Simulation summary

## Ge5S6 (F-43m), (111) surface
DFT (r2SCAN) results
remark: may be polar
surface energy: 0.46 J/m2

## lanthanum disilicide (P6/mmm, #191), (11-20) face
r²SCAN+rVV10 results
surface energy: 0.90 J/m2